At the PET-OMAD-S (machine-learned potential) level, Pt2TiSi (space group Pmc21) shows a softest optical mode frequency at q = 0 (negative if unstable) of 68.47 1/cm.

According to GFN1-xTB (tight binding), 2H-SiC (space group P63mc) (+2% biaxial strain in the (11-20) plane, other dimensions held) has a softest optical mode frequency at q = 0 (negative if unstable) of 235.8 1/cm.

According to DFT (PBEsol), Pd2AgLi (space group Fm-3m) has a softest optical mode frequency at q = 0 (negative if unstable) of 128.3 1/cm.

At the PET-OMat-S (machine-learned potential) level, a 2D sheet of WSeTe shows a softest optical mode frequency at q = 0 (negative if unstable) of 136.2 1/cm.